Simulation summary

1. tetragonal LaNi₂GaP [P4/nmm]: DFT (r2SCAN) La 5d partial density of states at the Fermi level per eV per La atom 0.56, La 4f partial density of states at the Fermi level per eV per La atom 0.086, Ni 3d partial density of states at the Fermi level per eV per Ni atom 0.61, Ga 4s partial density of states at the Fermi level per eV per Ga atom 0.032, Ga 4p partial density of states at the Fermi level per eV per Ga atom 0.41, P 3p partial density of states at the Fermi level per eV per P atom 0.35
2. monoclinic LaTiTa₃O₁₁ [C2]: DFT (r2SCAN) volume 12.9 Å^3/atom
3. Ba3LuCrS6 [R-3c]: r2SCAN+rVV10 separation of the two highest valence bands in the VBM spin channel 0.00 eV
4. monoclinic Rb₃Sr₂USe₆ [C2/m]: r2SCAN+rVV10 shifted to the HSE06 gap calculated absorption threshold measured from the band-gap energy 0.30 eV, threshold energy for direct absorption of 10 per micrometer 2.84 eV, α at 589 nm (direct transitions only) 0.00 per μm, ideal solar cell efficiency for a 0.5 μm thick absorber with direct absorption only 9.7 %
5. orthorhombic MgCrBO₄ [Pnma]: r2SCAN+U rate of change of the band gap with pressure 13.7 meV/GPa, calculated volumetric deformation potential of the energy gap -2.35 eV, calculated hydrostatic deformation potential of the lowest direct gap (dE/d ln V) -2.35 eV, logarithmic volume derivative of the magnetic moment 0.15, bulk modulus B 172 GPa
6. tetragonal HfPdCuSi₂ [I4̄m2]: DFT (r2SCAN) volume-normalized absorption cross section of a small nanosphere in water (400–700 nm) 14 μm²/μm³, volume-normalized absorption cross section of a small nanosphere in water (700–1350 nm) 7.0 μm²/μm³
7. Fe2TaSn [Fm-3m]: DFT (r2SCAN) maximum sphere-projected spin moment 1.92 Bohr magnetons
8. orthorhombic Sc₄NiGe₃ [Pmm2]: DFT (r2SCAN) L* 72, color coordinate a* 3, b* 0.00, CIELAB chroma 3
9. tetragonal BaNdCuO₂(BO₃) [P4bm]: hybrid DFT (HSE06) (remark: 4f levels left out) calculated bandgap 2.84 eV
10. CaLa5Te6 [C2/m]: r2SCAN+rVV10 La 5d electron count per atom (filled states) 2.2, La 4f electron count per atom (filled states) 0.2, centroid of the occupied La 4f PDOS (E_F = 0) -2.08 eV, Te 5s electron count per atom (filled states) 1.6, centroid of the occupied Te 5s PDOS (E_F = 0) -12.26 eV, Te 5p electron count per atom (filled states) 4.5
11. AcBiOS2 [P4/nmm]: r2SCAN shifted to the HSE06 gap with spin–orbit coupling calculated absorption threshold measured from the band-gap energy 0.00 eV, threshold energy for direct absorption of 10 per micrometer 1.43 eV, α at 589 nm (direct transitions only) 46 per μm, ideal solar cell efficiency for a 0.5 μm thick absorber with direct absorption only 25.7 %
12. IrPSe [P21/c]: r2SCAN shifted to the HSE06 gap calculated absorption threshold measured from the band-gap energy 0.43 eV, threshold energy for direct absorption of 10 per micrometer 2.46 eV, α at 589 nm (direct transitions only) 0.00 per μm, ideal solar cell efficiency for a 0.5 μm thick absorber with direct absorption only 13.5 %
13. telluronevskite (Bi₃TeSe₂): r2SCAN+rVV10 Bi 6s electron count per atom (filled states) 1.9, centroid of the occupied Bi 6s PDOS (E_F = 0) -11.03 eV, Bi 6p electron count per atom (filled states) 2.7, Te 5s electron count per atom (filled states) 1.9, centroid of the occupied Te 5s PDOS (E_F = 0) -11.42 eV, Te 5p electron count per atom (filled states) 4.3
14. FeMoO4 [P21/c]: hybrid DFT (HSE06) calculated minimum vertical gap between the valence and conduction bands 2.71 eV
15. orthorhombic RbSb₂(C₂O₄)F₅ [P2₁2₁2₁]: DFT (r2SCAN) VB1–VB2 splitting 0.00 eV
16. orthorhombic SrIrO₄ [Pbcm]: DFT (r2SCAN) logarithmic volume derivative of the magnetic moment 0.74, bulk modulus B 130 GPa
17. orthorhombic CaAg₂GeSe₄ [Pmn2₁]: r2SCAN with spin–orbit coupling spin splitting of the valence band 0.00 meV, spin-splitting coefficient α_VB 0.10 eV Å, spin-splitting energy ΔE (CB) 0.00 meV, CB spin-splitting coefficient α 0.05 eV Å
18. CuAu4Al3 [I4/mmm]: DFT (r2SCAN) L* 88, color coordinate a* -1, b* 0.00, CIELAB chroma 1
19. hexagonal Ti₅Sn₃ [P6₃/mcm]: DFT (r2SCAN) minimum Ti–Ti interatomic distance 2.71 Å, shortest Ti–Sn distance 2.75 Å
20. triclinic HoPSe₄ [P1̄]: r2SCAN+rVV10 (remark: 4f levels left out) calculated bandgap 1.43 eV
21. monoclinic Pd₃Cu₂Au₈ [P2/m]: DFT (r2SCAN) N(E_F) with SOC 0.32 per eV per atom
22. C13H13N3O2 [P21]: r2SCAN+rVV10 hole eff. mass (10° from [101]) 15 m0, hole eff. mass (b direction) 24 m0
23. tetragonal La₂Pt₆GaB [I4mm]: DFT (r2SCAN) mean Bader charge on lanthanum atoms 1.74 e, mean Bader charge on platinum atoms -0.74 e, mean Bader charge on gallium atoms 0.63 e, mean Bader charge on boron atoms 0.33 e
24. rhombohedral Sc₄Rh₂CuZn [R3̄m]: DFT (r2SCAN) Sc 3d partial density of states at the Fermi level per eV per Sc atom 0.63, Rh 4d partial density of states at the Fermi level per eV per Rh atom 0.30, Cu 3d partial density of states at the Fermi level per eV per Cu atom 0.15, Zn 3d partial density of states at the Fermi level per eV per Zn atom 0.013
25. C14N4Cl4F6 [P-1]: r2SCAN+rVV10 ΔE_hull 135 meV per atom, cohesive energy per atom 5.39 eV atom⁻¹, crystallographic density D_x 2.16 g/cc
26. CrCoIr2 [Amm2]: DFT (r2SCAN) calculated energy gap including spin-orbit interaction 0.00 eV
27. orthorhombic BeSeO₃ [Pbca]: DFT (r2SCAN) electron effective mass m_e* along the c direction 1.6 m0, electron m* (∥ b) 2.7 m0, electron effective mass along a 10 m0
28. trigonal SrSnGe [P3m1]: DFT (r2SCAN) shortest Sn–Ge distance 2.75 Å, shortest Sr–Ge distance 3.14 Å
29. orthorhombic Pd₄GeAs [Pnma]: DFT (r2SCAN) As 4s electron count per atom (filled states) 1.7, centroid of the occupied As 4s PDOS (E_F = 0) -11.90 eV, As 4p electron count per atom (filled states) 3.4, centroid of the occupied As 4p PDOS (E_F = 0) -4.70 eV
30. monoclinic CoP₄O₁₂ [P2₁]: r2SCAN+U shifted to the HSE06 gap refractive index for 589 nm light polarised parallel to the b-axis 0.96, principal refractive index at 589 nm (16° from a) 1.76, n(589 nm) at 26° from c 1.80
31. ZnSnF4 [P-1]: DFT (r2SCAN) effective mass m_n* for electrons 15° away from the c axis 0.47 m0, electron effective mass m_e* at 28° to [11̄0] 0.84 m0, effective electron mass at 22° to the b* axis 0.95 m0
32. hexagonal La₂Ni₂SbP [P6̄m2]: DFT (r2SCAN) plasma frequency 2.75 eV, √⟨v_F²⟩ 3.81 ×10⁵ m/s, ρλ 26.8 ×10⁻¹⁶ Ω m², plasma frequency along the direction where it is lowest 1.58 eV, Drude plasma energy (maximum over directions) 3.18 eV, product of resistivity and electron mean free path along the most favourable axis 21.1 ×10⁻¹⁶ Ω m²